First-principles data

Crystal & System & Method & Remark & Upward off-centering of the mobile cation from the layer center [Å] \\
\hline
monolayer AgLaP2S6 in the CuInP2S6 structure & relaxed from a polar start, dipole pointing down & LDA & the same calculation in r2SCAN+rVV10 missed its lab check & 0.920 \\
CuInP$_2$S$_6$-type monolayer of CuYP$_2$S$_6$ & relaxed from a polar start, dipole pointing up & LDA & the same calculation in r2SCAN+rVV10 missed its lab check; another form is lower than the polar one & 1.238 \\